BeZn3S4 [I-42m], (100) surface, 13.1 Å film by HSE06 → mean nearest-neighbour distance 2.165 Å, film thickness (nucleus to nucleus) 13.55 Å, smallest interatomic separation 2.011 Å
W2Ga2Al7 [C2/m], (010) surface, 8.1 Å film by r2SCAN → mean nearest-neighbour distance 2.607 Å, film thickness (nucleus to nucleus) 7.942 Å, smallest interatomic separation 2.568 Å
(11-20) ε-Fe2N-type W2C surface, 5.2 Å film by r2SCAN → mean nearest-neighbour distance 2.056 Å, film thickness (nucleus to nucleus) 3.809 Å, smallest interatomic separation 2.040 Å
Y2Pt2In3 [C2/m], (001) surface, 20.3 Å film by r2SCAN → mean nearest-neighbour distance 2.829 Å, film thickness (nucleus to nucleus) 19.67 Å, smallest interatomic separation 2.739 Å
(100) BaZn2AsSb surface [P4/nmm, no. 129], 7.3 Å film by r2SCAN → mean nearest-neighbour distance 2.775 Å, film thickness (nucleus to nucleus) 4.979 Å, smallest interatomic separation 2.589 Å
M-YTaO4 [C2/c], (110) surface, 14.2 Å film by HSE06 → mean nearest-neighbour distance 1.952 Å, film thickness (nucleus to nucleus) 13.36 Å, smallest interatomic separation 1.838 Å
Ca2Au2Zn [P4/mbm], (100) surface, 11.0 Å film by r2SCAN → mean nearest-neighbour distance 2.797 Å, film thickness (nucleus to nucleus) 10.25 Å, smallest interatomic separation 2.643 Å
(11-20) Ba2Pd6GeAs surface [R-3m, no. 166], 6.7 Å film by r2SCAN → mean nearest-neighbour distance 2.604 Å, film thickness (nucleus to nucleus) 5.613 Å, smallest interatomic separation 2.453 Å
(010) Cd5S2Se2Te surface [Cm, no. 8], 8.6 Å film by HSE06 → mean nearest-neighbour distance 2.559 Å, film thickness (nucleus to nucleus) 7.521 Å, smallest interatomic separation 2.474 Å
Sr2NiO3Cl, (100) surface slab, about 8 Å thick, with Mn for the outermost Ni by PBEsol → mean nearest-neighbour distance 2.198 Å, thickness d from the bottommost to the topmost atom 6.514 Å, distance from a substituted site to the nearest host atom in the film 1.740 Å
Sc3Se2S [Immm], (100) surface, 9.4 Å film by r2SCAN → mean nearest-neighbour distance 2.575 Å, film thickness (nucleus to nucleus) 7.889 Å, smallest interatomic separation 2.431 Å
(010) CaNi2In2 surface [C2/m, no. 12], 6.0 Å film by r2SCAN → mean nearest-neighbour distance 2.555 Å, film thickness (nucleus to nucleus) 4.123 Å, smallest interatomic separation 2.335 Å
Al3PAs2 [Cmc21], (010) surface, 10.3 Å film by HSE06 → mean nearest-neighbour distance 2.366 Å, film thickness (nucleus to nucleus) 8.487 Å, smallest interatomic separation 2.247 Å
(110) MgCdSSe surface [Pmn21, no. 31], 10.8 Å film by HSE06 → mean nearest-neighbour distance 2.464 Å, film thickness (nucleus to nucleus) 9.113 Å, smallest interatomic separation 2.328 Å
(10-10) ScAgGe surface [P-62m, no. 189], 19.7 Å film by r2SCAN → mean nearest-neighbour distance 2.692 Å, film thickness (nucleus to nucleus) 18.16 Å, smallest interatomic separation 2.597 Å
(11-20) Sc4Pt2AuAg surface [R-3m, no. 166], 9.3 Å film by r2SCAN → mean nearest-neighbour distance 2.756 Å, film thickness (nucleus to nucleus) 7.154 Å, smallest interatomic separation 2.629 Å